Calculated properties

1. Ga dangling bond (backed by two As and one O) with added F near the interface of Al2O3 on Ga-terminated GaAs(001), 0.7 Å into the GaAs from interface 1, the upper cation-terminated (001) face of GaAs against Al2O3: HISS (remark: one site in one model; shallow levels aren't counted; a lower structure may be missing; the passivant also bonds to other atoms) sole stable charge state within the GaAs band gap 0.00 e